{"compound": "PtSrGe3", "space_group": "I4mm", "system": "at 5 GPa", "method": "rev-vdW-DF2", "average volume per atom [Å3/atom]": 20.3}
{"compound": "Ir2CuAl", "space_group": "P4mm", "method": "TM", "average volume per atom [Å3/atom]": 13.1}
{"compound": "HfZr4", "space_group": "Immm", "method": "DFT-r2SCAN", "cell length a [Å]": 3.134, "lattice constant b [Å]": 5.076, "c-axis length [Å]": 14.40, "density ρ [g/cm^3]": 7.876, "avg. NN distance rNN [Å]": 2.957, "smallest first-neighbour distance of zirconium [Å]": 2.889}
{"compound": "Sc2Mg3O6", "space_group": "R3m", "method": "DFT-r2SCAN", "total (electronic + ionic) dielectric constant": 13.0}
{"compound": "YNi2Al3", "space_group": "P6/mmm", "system": "on the lattice of YPd2Al3", "method": "TPSS", "theoretical VBM–CBM gap [eV]": 0.00}
{"compound": "Au6Nb2Ta", "space_group": "R-3m", "system": "at 8 GPa", "method": "PBEsol+DMFT", "max. long-lived d moment (PM state) [Bohr magnetons]": 0.085, "maximum instantaneous local moment of a d shell [Bohr magnetons]": 1.758, "quasiparticle mass renormalisation": 1.077}
{"compound": "ordered PtIn0.25Ga0.75Ge", "space_group": "P-43m", "method": "DFT-r2SCAN", "mean density of states in a window of roughly ±0.4 eV centred on EF [states/eV per atom]": 0.299}
{"compound": "ordered GaP0.8Sb0.2", "space_group": "R3m", "method": "HISS", "theoretical minimum vertical band gap [eV]": 0.876}
{"compound": "WRu3Si4", "space_group": "R3", "system": "on the lattice of WRu3Ge4", "method": "DFT (LDA)", "mean density of states in a window of roughly ±0.2 eV centred on EF [states/eV per atom]": 0.651}
{"compound": "Cd4BeS5", "space_group": "I-4m2", "method": "PET-OMAD-S (machine-learned potential)", "elastic stiffness coefficient c44 [GPa]": 28.37, "isotropic Poisson ratio (VRH)": 0.350, "vL (polycrystal) [km/s]": 4.511, "transverse sound velocity vt of the polycrystalline aggregate [km/s]": 2.165, "elastic Debye temperature θD [K]": 257.5}
{"compound": "ordered MgGe0.5Si0.5As2", "space_group": "I-4", "method": "DFT-HSE06", "theoretical minimum vertical band gap [eV]": 1.908}
{"compound": "NiCu2In", "space_group": "P4/mmm", "method": "HISS", "theoretical VBM–CBM gap [eV]": 0.00}
{"compound": "KS8", "space_group": "I-4m2", "method": "DFT-HSE06", "mean density of states in a window of roughly ±0.4 eV centred on EF [states/eV per atom]": 0.360}
{"compound": "VSnTe4", "space_group": "P-6m2", "method": "r2SCAN+rVV10", "density ρ [g/cm^3]": 6.522, "avg. NN distance rNN [Å]": 2.880, "cell length a [Å]": 3.687, "c-axis length [Å]": 14.71, "mean bond length between the Sn site and its 6 nearest neighbours [Å]": 3.030}
{"compound": "ordered LaYP0.5Sb0.5Bi", "space_group": "P2/m", "system": "+1.2% biaxial strain in the (100) plane", "method": "PET-MAD-S 1.6 (machine-learned potential)", "average volume per atom [Å3/atom]": 31.9}
{"compound": "Co4AlTi3", "space_group": "Im-3m", "method": "r2SCAN+SOC", "mean density of states in a window of roughly ±0.4 eV centred on EF [states/eV per atom]": 0.461, "max. atomic spin moment ms [Bohr magnetons]": 1.162, "maximum absolute m_orb over all atomic sites [Bohr magnetons]": 0.030}